DFT results

Task: estimate the band alignment (HSE06, as a correction to r²SCAN+rVV10) result for KLiMgTe2(001) surface (I-4m2) (against: InP).
Answer: electron injection barrier from InP at the most stable face (HSE06) 3.42 eV, hole barrier height Φ_h from InP (HSE06, most stable facet) -1.83 eV and lowest carrier injection barrier from InP calculated with the HSE06 hybrid functional -1.83 eV